Calculated properties

At the DFT (r2SCAN) level, orthorhombic La2YAu2Zn2Si4 (space group Immm) shows a mean Bader basin volume (La) of 21.9 Å³, a mean Bader basin volume (Y) of 17.4 Å³, a mean Bader basin volume (Au) of 21.3 Å³, a mean Bader basin volume (Zn) of 19.5 Å³ and a mean Bader basin volume (Si) of 20.5 Å³.
At the DFT (r2SCAN) level, monoclinic Mn4CoNi3Ge4 (space group Pm) shows an elastic constant (C11) of 170 GPa, an elastic constant (C12) of 81.5 GPa, an elastic constant (C13) of 81.8 GPa, an elastic constant (C22) of 154 GPa, an elastic constant (C23) of 97.6 GPa and an elastic constant (C33) of 234 GPa.
At the r²SCAN+rVV10 level, orthorhombic Ba2BeAs2 (space group Ibam) shows a shear modulus of 23.0 GPa, a Young's modulus of 58.3 GPa, a Poisson ratio of 0.27, a density of 5.07 g/cm³, a hydrostatic bulk modulus of 42.1 GPa and a universal anisotropy index of 0.83.
At the r²SCAN+rVV10 level, monoclinic ordered Sr0.5Ca0.5YSe2 (space group P2/m) shows a quadrupole coupling size (Ca) of 0.254 MHz and a highest NQR line (Ca) of 0.051 MHz.